Simulation summary

- wurtzite AlN (P63mc), P on N's site: r2SCAN with HSE06 band edges (remark: such peaks were too low in GaN) PL band maximum ħω_max for radiative capture of a CBM electron in charge state +1 3.75 eV
- Ir (Fm-3m), in shear on (111) along [1-10], other stresses relaxed: r²SCAN (remark: past the first instability in r2SCAN) ρv² of the slowest elastic wave under 12.2% shear strain 66.9 GPa, ρv² of the slowest elastic wave under 14% shear strain 21.3 GPa
- reaction CH3C(CH2)CH2* → tmm* + H* on Si-terminated tetragonal WSi2(112), tmm: trimethylenemethane: optB88-vdW//rev-vdW-DF2 (remark: the same calculation in rev-vdW-DF2 missed its lab check) forward barrier E<sub>a</sub>,fwd, referenced to the adsorbed reactant 0.95 eV
- an isolated pair of neutral Hf and W atoms, lowest electronic state found, spin-unrestricted: scalar-relativistic r2SCAN S² expectation value at an internuclear distance of 0.4 Å 2.01, S² expectation value at an internuclear distance of 0.45 Å 2.01, S² expectation value at an internuclear distance of 0.5 Å 1.01, S² expectation value at an internuclear distance of 0.6 Å 0.00, S² expectation value at an internuclear distance of 0.7 Å 0.00, S² expectation value at an internuclear distance of 0.8 Å 0.00